First-principles data

compound	system	functional	remark	BDE(0 K) [eV]
gas-phase dissociation SiEt → Si + C2H5	-	PBE0-D3(BJ)//ωB97X-D3(BJ)	not checked against measurements	2.77
the gas-phase dissociation TiO → Ti + O	-	r2SCAN-D4//ωB97X-D3(BJ)	not checked against measurements; a ground state's spin is unsure	7.66
gas-phase dissociation ZrCl2(OEt) → ZrCl2 + OEt	-	ωB97M-V//ωB97X-D3(BJ)	not checked against measurements; a structure keeps a stray imaginary mode	5.23
the gas-phase dissociation GeF2(NH2) → GeF(NH2) + F	-	r2SCAN-D4//ωB97X-D3(BJ)	not checked against measurements	3.32
dissociation of C₂H₅Cl into C₂H₅ and Cl in the gas phase	parent molecule: chloroethane	ωB97M-V//ωB97X-D3(BJ)	not checked against measurements	3.61
dissociation of GeH₂(OH) into GeH(OH) and H in the gas phase	-	r2SCAN-D4//ωB97X-D3(BJ)	not checked against measurements	1.93
the gas-phase dissociation CrOBr → CrBr + O	-	B2GP-PLYP-D3(BJ)//ωB97X-D3(BJ)	not checked against measurements; spin-contaminated	4.45
removal of NH₂ from gaseous ZrCl₂(NH₂)₂ to leave ZrCl₂(NH₂)	-	CCSD(T)//ωB97X-D3(BJ)	not checked against measurements	4.25
gas-phase atomization of CoH to Co + H	-	B2GP-PLYP-D3(BJ)//ωB97X-D3(BJ)	not checked against measurements; the double hybrid and the other functionals disagree; spin-contaminated; an electronic state is unsure	1.84
the gas-phase dissociation AuMe(CNMe) → AuMe + CNMe	CNMe: methyl isocyanide	r2SCAN-D4//ωB97X-D3(BJ)	not checked against measurements	1.99
gas-phase dissociation 2-C4F8 → CF3CFCFCF2 + F	parent molecule: (E)-octafluoro-2-butene	PBE0-D3(BJ)//ωB97X-D3(BJ)	not checked against measurements	4.62
the gas-phase dissociation InCl3(py) → InCl3 + pyridine	py: pyridine	ωB97M-V//ωB97X-D3(BJ)	not checked against measurements	1.41